Computed values

Task: estimate the DFT-r2SCAN result for monoclinic VCdO3F (P21/m, No. 11).
Answer: V_zz(Cd) 4.92 ×10²¹ V/m², η_Q(Cd) 0.03, V_zz(V) 4.11 ×10²¹ V/m², η_Q(V) 0.51, unsigned quadrupole coupling constant (QCC) of V 5.17 MHz and highest-frequency V NQR line 1.08 MHz

Q: What does r2SCAN+U give for FePtO4 (I41md)?
A: The iron 3d density of states at the Fermi energy per eV per iron atom is 0.12, the platinum 5d density of states at the Fermi energy per eV per platinum atom is 0.31 and the oxygen 2p density of states at the Fermi energy per eV per oxygen atom is 0.22.

Task: estimate the DFT-r2SCAN result for trigonal Al7Ga4Ag (P-3m1, No. 164).
Answer: hyperbolic window width 0.00 eV and mean ε2 over 800–2500 nm (interband only, no Drude term) 103

Q: What does DFT-r2SCAN give for tetragonal Al2CuSrSi (I4mm, No. 107)?
A: The g(E_F) is 0.24 per eV per atom.

Task: estimate the DFT-r2SCAN result for monoclinic Na2SrMgP2O8 (C2/c, No. 15).
Answer: bulk modulus K 90 GPa

Task: estimate the DFT-r2SCAN result for hexagonal InAu2Sb (P-6m2, No. 187).
Answer: unscreened free-electron (Drude) plasma energy 6.32 eV, minimum unscreened plasma energy over polarizations 5.70 eV, lowest bulk plasmon energy 11.76 eV, plasmonic figure of merit −ε′/ε″ at 633 nm 0.50, fraction of incident sunlight absorbed by an opaque specimen 29 % and luminous transmittance of a 10 nm thick film 16 %

Task: estimate the r2SCAN+rVV10 result for tetragonal TaK2RbSe4 (I-42m, No. 121).
Answer: Ta–Se nearest-neighbor distance 2.41 Å, K–Se nearest-neighbor distance 3.24 Å and Rb–Se nearest-neighbor distance 3.38 Å

Task: estimate the DFT-HSE06 result for monoclinic PtNa2Cl2F4 (C2/m, No. 12).
Answer: theoretical minimum direct band gap 3.70 eV, bandgap calculated with spin–orbit coupling (SOC) 3.69 eV and theoretical lowest direct energy gap with spin–orbit effects 3.69 eV